DFT results

* TlSbF6 (space group R-3), (11-20) surface: r²SCAN+rVV10 surface energy 0.21 J/m²
* TaPbSe<sub>2</sub> (space group P-6m2): r²SCAN+rVV10, from the Fermi surface mean plasma frequency 4.00 eV